{"formula": "Re at an Pd site in a-Pd80Si20", "case": "mean across local environments, one per site", "xc": "r²SCAN", "remark": "not checked against measurements; a learned potential made the glass", "site-substitution energy against elemental bulk Re and Pd [eV]": 2.00}
{"formula": "freestanding (001)-oriented monoclinic Hf0.5Zr0.5O2 (P21/c) thin film with a thickness of 6 cation layers", "case": "Hf/Zr planar ordering, 2×1 surface supercell, bare, 2 Sc_Hf and 1 V_O per 53 Å² cell, dopants in the outermost cation layer at the face that was at the lower vacuum level before doping", "xc": "one-shot HSE06 on r²SCAN+rVV10 orbitals and geometries", "remark": "the same calculation in r2SCAN+rVV10 missed its lab check", "segregation energy relative to the film centre, negative if favourable [eV per Sc]": -0.818}
{"formula": "am-Ga2O3", "case": "O atom (neighbours Ga at 1.89 Å (which has 4 O), Ga at 1.93 Å (4 O), Ga at 1.98 Å (4 O); 2.02 Å from the defect) at an O vacancy (charge +2; the missing O was bonded to 3 Ga; nearest metals Ga at 2.3 Å, Ga at 2.3 Å, Ga at 2.5 Å, Ga at 3.1 Å and Ga at 3.1 Å)", "xc": "r²SCAN with a full core hole", "remark": "such values missed their lab check; a learned potential made the glass", "O K-edge absorption onset shift relative to the same atom without the defect [eV]": 0.41, "O K-edge XAS spectral centroid relative to that of the same atom in the absence of the defect [eV]": -0.45}
{"formula": "zinc-blende BN", "case": "Mg on the B site (Mg_{B}), charge +1, spin 1, about C3v symmetry, nucleus: Mg with 4 N at 1.82 to 1.85 Å, part of the defect, 1.85 Å from the atom with the most spin", "xc": "HSE", "remark": "probably depends on the cell's size; the isotropic part lacks core polarization", "²⁵Mg A-tensor eigenvalue closest to zero [MHz]": 9.36, "intermediate-magnitude principal value of the ²⁵Mg hyperfine tensor [MHz]": 9.36, "principal value of A(²⁵Mg) with the greatest magnitude [MHz]": 14.4}
{"formula": "ZnO (P63mc) with Ce on 2.08% of the Zn sites (8.8×10²⁰ cm⁻³)", "case": "periodic array of neutral dopants, at the undoped r2SCAN lattice, site symmetry m, no spin-orbit coupling", "xc": "LAK on r²SCAN geometries", "remark": "not checked against measurements; another form is close in energy, and other methods may prefer it; the relaxation didn't fully converge", "total magnetization per dopant atom [Bohr magnetons]": 1, "μ(Ce) [Bohr magnetons]": 0.97, "mag. moment on the atoms bonded to Ce [Bohr magnetons]": -0.04}
{"formula": "2H-MoS2", "case": "Zn on the Mo site (Zn_{Mo})", "xc": "DD-RSH-CAM", "remark": "a further charge may be stable; a charge may not be stable", "lowest thermodynamically stable charge state [e]": -2}
{"formula": "O vacancy in the near-interface region of SiO2 on polar-face Al0.25Ga0.75N", "case": "3.0 Å into the amorphous SiO2 from interface 1, the metal face, (0001), of Al0.25Ga0.75N against SiO2, total charge 0, reaction: Si-Si + H2O → Si-OH + H-Si", "xc": "r²SCAN + harmonic transition-state theory", "remark": "one path at one site in one model; may include a change elsewhere in the stack; only H's modes are counted; no tunnelling; not checked against measurements", "hydrogen/deuterium rate ratio of the forward reaction at 125 °C": 3.7, "hydrogen/deuterium rate ratio of the forward reaction at 400 °C": 2.3, "kH/kD for the reverse reaction at 125 °C": 2.2, "kH/kD for the reverse reaction at 400 °C": 1.7}
{"formula": "alpha-quartz SiO2", "case": "S-O pair (S_{O}–O_{i}), ground-state structure at each charge state q", "xc": "HSE", "remark": "it may have changed its form; not checked against measurements", "(0/-2) charge transition level above the VBM at -2% biaxial strain in the (001) plane [eV]": 5.284}
{"formula": "Si-I", "case": "Bi-S pair (Bi_{Si}–S_{Si}), charge 0, spin 1/2, about Cs symmetry, nucleus: S with 3 Si at 2.30 to 2.33 Å, part of the defect, 2.33 Å from the atom with the most spin", "xc": "r²SCAN on HSE06 geometries", "remark": "probably depends on the cell's size", "³³S nuclear quadrupole coupling constant [MHz]": 26.1, "Voronoi spin population of the atom [electrons]": 0.032}
{"formula": "Cu substituting for Al at the coincidence interface of Al3Sc(111) with Ru(0001)", "case": "one solute atom per 0.87 nm², matched at 3:13 surface cells, rotated by 16.1°, Ru strained by 2.7% and 2.7%", "xc": "RPBE", "remark": "the same calculation in r2SCAN missed its lab check; an idealized interface, with no sites tried inside the Ru; the conductor would break within itself first", "Rice-Wang change in work of separation per solute atom, solute on the Al3Sc fracture surface (negative if embrittling) [eV]": 0.32}
{"formula": "AlNi3", "sg": "Pm-3m, cubic", "case": "randomly distributed substitutional Ni on Al sites, 23% of Al sites or 5.8 defects per 100 total sites, initial magnetic moments parallel", "xc": "r²SCAN on PBEsol geometries", "remark": "any ferromagnetism of this host is weak, and may not be real; this functional tends to overestimate metals' moments", "electronic density of states at the Fermi energy, N(EF) [states/(eV atom)]": 0.73}
{"formula": "wurtzite ZnO", "sg": "P6_3mc, hexagonal", "case": "N on the O site (N_{O}), electrically neutral, paramagnetic with 1 unpaired e⁻", "xc": "GGA-PBEsol", "remark": "sensitive to a small gap between the defect's levels", "force constant k of the N–Zn stretch (3 nearest Zn atoms) [eV/Å²]": 7.7, "spring constant along the line from nitrogen to the 4th closest zinc atom [eV/Å²]": 6.7}
{"formula": "amorphous In-Ga-Zn oxide (In:Ga:Zn = 2:1:2)", "case": "In atom (bonded to 6 O at 2.10 to 2.56 Å), defect-free, quenched sample 6", "xc": "r²SCAN with semicore states", "remark": "such values missed their lab check, which had only other elements; a learned potential made the glass", "C_Q(¹¹⁵In) [MHz]": 241}
{"formula": "cyclo-C(CH3)(O)CHCHCHCH adsorbed on Rh(100)", "xc": "RPBE//rev-vdW-DF2", "remark": "the same calculation in rev-vdW-DF2 missed its lab check", "formation energy relative to CH4(g), H2O(g) and H2(g) [eV]": 7.18}
{"formula": "beta-Si3N4", "sg": "P63/m", "case": "Tc on Si's site, net spin 1 μB at charge 0 and 0 μB at charge -1", "xc": "r²SCAN", "mass-weighted structural difference ΔQ = (Σ mi ΔR_i²)^½ between charge states 0 and -1 [amu^½ Å]": 1.39, "maximum atomic displacement between charge states 0 and -1 [Å]": 0.11}
{"formula": "cubic In2O3", "case": "C-F pair (C_{O}–F_{O}), charge state 0, total spin 1/2, approximate point group C1", "xc": "HSE", "remark": "this charge is never the stable one", "spin population summed over all C atoms [electrons]": 0.69, "spin population summed over all F atoms [electrons]": 0.01, "spin population summed over all In atoms [electrons]": 0.09, "spin population summed over all O atoms [electrons]": 0.22}
{"formula": "Ga-Zn-O in the amorphous phase (Ga:Zn at. ratio 1:1)", "case": "O atom (bonded to 1 Ga and 2 Zn at 1.80 to 1.94 Å), defect-free, melt-quenched sample 3", "xc": "r²SCAN with semicore states", "remark": "such values missed their lab check; a learned potential made the glass", "NQCC C_Q for ¹⁷O [MHz]": 5.24}
{"formula": "aqueous-phase silicon–carbon bond oxidation of Si(OH)2F-CH3 (a model cluster for a low-dielectric-constant organosilicate) with H2O2 as the oxidant", "case": "stepwise oxidation mechanism, 3 additional explicit waters, etchant concentration 1 mol/L", "xc": "DLPNO-CCSD(T)/CBS//B3LYP-D4 plus ωB97M-V/SMD solvation", "remark": "this method missed its lab check", "Gibbs free energy of the reactant complex relative to the separated reactants at 25 °C [kJ mol⁻¹]": 23.3, "Gibbs energy of the addition intermediate at 25 °C measured from the isolated reactants [kJ mol⁻¹]": 88.9, "Gibbs energy of the second transition state relative to the separated reactants (C-O forms, Si-C breaks and O-O breaks, 25 °C) [kJ/mol]": 158.8, "product-complex free energy at 25 °C, referenced to the free reactants [kJ mol⁻¹]": -320.6}
{"formula": "α-Al2O3 (0001) (hydroxylated, bridging OH: 15.3 nm⁻²)", "case": "Si atom (in a molecule with no bond to the surface; bonded to N and 3 C) of intact adsorbed SiMe3(NEt2), θ = 0.73 nm⁻²", "xc": "HSE06 ΔSCF on r²SCAN+rVV10 geometries", "remark": "not checked against measurements", "core-level Si 2p3/2 binding-energy shift (relative to Si bonded to N and 3 C in gaseous SiMe3(NEt2)) [eV]": -0.61}
{"formula": "reaction cyclo[C(CH3)CH2CH2CHCH]* → MeCpH* + H* on Si-terminated HfSi(210) (axes b < c < a)", "case": "MeCpH: 1-methylcyclopentadiene", "xc": "harmonic transition-state theory on RPBE//rev-vdW-DF2", "log10 of the forward rate constant in s⁻¹ at 200 °C": 7.1, "log10 of the forward rate constant in s⁻¹ at 300 °C": 8.2, "log10 of the forward rate constant in s⁻¹ at 400 °C": 9.0, "log10 of the reverse rate constant in s⁻¹ at 300 °C, per site at unit coverages": 9.7}
{"formula": "reaction of Pt(CH3)2(CO)2 with HCOOH to form Pt(HCOO)(CH3)(CO)2 and CH4 in the gas phase", "xc": "transition-state theory with Eckart tunneling on r²SCAN-D4//ωB97X-D3(BJ)", "remark": "the same calculation in ωB97M-V missed its lab check on rates", "log10 k at 100 °C (high-pressure limit, k in cm³ molecule⁻¹ s⁻¹)": -27.9, "log10 k at 200 °C (high-pressure limit, k in cm³ molecule⁻¹ s⁻¹)": -25.1, "log10 k at 300 °C (high-pressure limit, k in cm³ molecule⁻¹ s⁻¹)": -23.3, "log10 k at 400 °C (high-pressure limit, k in cm³ molecule⁻¹ s⁻¹)": -21.9}
{"formula": "TiSi2", "sg": "Cmcm, orthorhombic", "case": "C interstitial defect (C_{i})", "xc": "RPBE", "remark": "not checked against measurements", "ΔEf relative to the most stable C site (Si-rich limit set by E_f = 0 for a native defect) [eV]": 0.52}
{"formula": "decomposition of SiH2I2* to SiH2I* + I* on Ni/Si-terminated NiSi(111) preloaded with 1.9 (EtCp)/nm²", "case": "1.54 nm² surface supercell", "xc": "rev-vdW-DF2", "remark": "not checked against measurements", "energy change of the surface reaction, each species adsorbed on its own [eV]": -1.29}
{"formula": "atomic P adsorbed on Mo/Si-terminated tetragonal MoSi2(110)", "xc": "optB88-vdW//rev-vdW-DF2", "remark": "the same calculation in rev-vdW-DF2 missed its lab check", "formation energy referenced to gas-phase PH3 and H2 [eV]": -1.68}